Calculated properties

ωB97M-V/SMD//B3LYP-D4 run on intermediate in the aqueous oxidation of the Si-Si bond of Si(GeH3)(SiH3)(OH)-SiH3 (a cluster model of SiGe) by H2O2, 3 further explicit waters, etchant at 1 mol/L, multistep oxidation; at this point: adduct finished: Wiberg bond index (WBI) for the Si-Si bond to the departing group = 0.92, IAO charge on the central Si atom = 0.73 e, charge of the departing Si atom in the intrinsic atomic orbital basis = 0.33 e
DFT (PBEsol) run on Mo (molybdenum) (Im-3m), randomly placed interstitial H atoms, concentration of 3.0 per 100 host sites finished: typical nearest-neighbour H–H separation = 4.91 Å, typical nearest-neighbor distance from H to Mo = 1.83 Å, typical nearest-neighbour Mo–Mo separation = 2.69 Å
r2SCAN+rVV10 run on a free-standing (-201) film of 10 cation layers cut from θ (C2/m) Al2O3, indexed on a 11.8 × 2.9 × 5.6 Å cell, bare (remark: not checked against measurements) finished: mean cation–anion bond length in cation layer 1 (numbered from the surface, average of the two faces) = 1.828 Å, mean cation–anion bond length in cation layer 2 (numbered from the surface, average of the two faces) = 1.836 Å, mean cation–anion bond length in cation layer 3 (numbered from the surface, average of the two faces) = 1.847 Å, mean cation–anion bond length in cation layer 4 (numbered from the surface, average of the two faces) = 1.852 Å, mean cation–anion bond length in cation layer 5 (numbered from the surface, average of the two faces) = 1.849 Å
PBE0-D3(BJ)//ωB97X-D3(BJ) run on gas-phase dissociative electron attachment e⁻ + Ru(Me-amd)(CO) → Ru(CO) + Me-amd⁻, Me-amd: N,N'-dimethylacetamidinato (remark: not checked against measurements) finished: thermodynamic energy threshold E_thr at 0 K = 1.79 eV
r2SCAN+rVV10 run on H-covered Si(110) with one adatom bound to each topmost Si, etch step (*Si)(*SiH)2SiH + H2O(g) → (*Si)(*SiH)SiH(OH) + *SiH2 (H2O breaking the Si-Si chain bond), in-plane cell area of 1.25 nm² finished: zero-point energy correction to the barrier relative to the adsorbed reactant = -0.07 eV, transition-state ZPVE relative to that of the separated reactants = -0.04 eV, ZPE(adsorbed reactant state) − ZPE(separated reactants) = 0.03 eV, zero-point energy difference, product minus isolated reactants = 0.02 eV
ωB97M-V//ωB97X-D3(BJ) run on gas-phase dissociative electron attachment e⁻ + IrCp(NMe3) → Ir(NMe3) + Cp⁻ (remark: not checked against measurements) finished: thermodynamic energy threshold E_thr at 0 K = 1.67 eV
HSE06 ΔSCF on r2SCAN+rVV10 geometries run on MgO(100) (clean surface), C atom (bonded to 3 H and Al; one of 2 alike) of intact adsorbed AlMe3, coverage 0.71 × 10¹⁴ cm⁻² (remark: not checked against measurements) finished: ΔBE(C 1s) vs. C bonded to 3 H and Al in AlMe3(g) = -1.69 eV
transition-state theory on r2SCAN+rVV10 run on amorphous HfO2 with 6.7 OH per nm², bis(cyclopentadienyl)dimethylhafnium adsorbed on a full inhibitor layer of trimethoxy(propyl)silane (bound by Si(nPr)(OMe)3 + H* → SiC5H13O2* + CH4O; 2.5 per nm²), less one molecule per cell,, 1.19 nm² cell (remark: not checked against measurements; one patch of a glass that a learned potential made; with estimated vibrations) finished: Arrhenius activation energy of molecular desorption at 250 °C = 0.93 eV, log10 of the pre-exponential for desorption of the adsorbed molecule without reaction, in s⁻¹, at 250 °C = 17.8, log10 of the rate constant for non-dissociative desorption in s⁻¹ at 150 °C = 6.7, log10 of the rate constant for non-dissociative desorption in s⁻¹ at 250 °C = 8.9, log10 of the rate constant for non-dissociative desorption in s⁻¹ at 350 °C = 10.3